Calculated properties

r2SCAN run on SrRuO3 (R-3c), dilute Te solute (remark: it replaces Ru) finished: solution energy E_sol at solute saturation = 1.46 eV, ΔV = 5.8 Å³ per solute atom
r2SCAN run on Hf₃Zn₃N (Fd3̄m, no. 227), Al in dilute solid solution (remark: it replaces Zn) finished: solution energy E_sol at solute saturation = -0.04 eV, ΔV = 1.6 Å³ per solute atom
r2SCAN+rVV10 run on LaScSb (I4/mmm, no. 139), Rh in dilute solid solution (remark: it replaces Sb) finished: solution energy E_sol at solute saturation = 0.94 eV, ΔV = -9.9 Å³ per solute atom
r2SCAN+rVV10 run on laitakarite (Bi₄Se₃) (R3̄m, no. 166), Mn in dilute solid solution (remark: it replaces Bi) finished: solution energy E_sol at solute saturation = 0.37 eV, ΔV = -14.8 Å³ per solute atom, μ_solute = 4.5 μB
r2SCAN run on L12 MnNi₃ (Pm3̄m, no. 221), Pt in dilute solid solution (remark: it replaces Ni) finished: solution energy E_sol at solute saturation = 0.25 eV, ΔV = 6.1 Å³ per solute atom, μ_solute = 0.2 μB
r2SCAN run on C49 ZrSi₂, Mo in dilute solid solution (remark: it replaces Zr) finished: solution energy E_sol at solute saturation = 1.72 eV, ΔV = -7.8 Å³ per solute atom
r2SCAN run on cubic TiC, Si in dilute solid solution (remark: it replaces Ti) finished: solution energy E_sol at solute saturation = 3.09 eV, ΔV = -3.2 Å³ per solute atom
r2SCAN run on CsCl-type RuSi (Pm3̄m, no. 221), Sc in dilute solid solution (remark: it replaces Si) finished: solution energy E_sol at solute saturation = -0.05 eV, ΔV = 5.4 Å³ per solute atom
r2SCAN run on purple plague (AuAl2) (Fm-3m), dilute Ba solute (remark: it replaces Al) finished: solution energy E_sol at solute saturation = 4.01 eV, ΔV = 30.5 Å³ per solute atom, strongest impurity–vacancy binding energy (vacancy on a neighbouring site) = 2.11 eV
r2SCAN run on Ni3Sn-type Mn₃Sn, Zn in dilute solid solution (remark: it replaces Mn) finished: solution energy E_sol at solute saturation = 0.37 eV, ΔV = -0.2 Å³ per solute atom
r2SCAN run on Nb₃Cr₃N (Fd3̄m, no. 227), Mg in dilute solid solution (remark: it replaces Nb) finished: solution energy E_sol at solute saturation = 1.15 eV, ΔV = -0.9 Å³ per solute atom
r2SCAN run on CoGa₃ (P4₂/mnm, no. 136), Si in dilute solid solution (remark: it replaces Ga) finished: solution energy E_sol at solute saturation = 0.69 eV, ΔV = -3.0 Å³ per solute atom